Task: estimate the DFT (r2SCAN) result for BiGaO3 (Cm, no. 8) (remark: elastically unstable).
Answer: stiffness coefficient c46 29.8 GPa

Task: estimate the DFT (r2SCAN) result for Zr3GeN2 (P63/mmc) (remark: metallic, and in good metals electrons carry most of the heat).
Answer: Pugh's ratio B/G 1.89, longitudinal speed of sound 6.79 km/s, shear sound velocity 3.78 km/s, mean sound velocity vm 4.21 km/s, θ_Debye 514 K and κ_min 1.3 W/m·K

Task: estimate the r²SCAN+U result for CoNa4O8Rh3 (R-3m, no. 166).
Answer: mh* (ab plane) 3.6 mₑ and hole mass parallel to the c-axis 5.9 mₑ

Q: What does hybrid DFT (HSE06) give for Cl8Ga2KU (P2/m, no. 10)?
A: The calculated bandgap energy is 1.58 eV.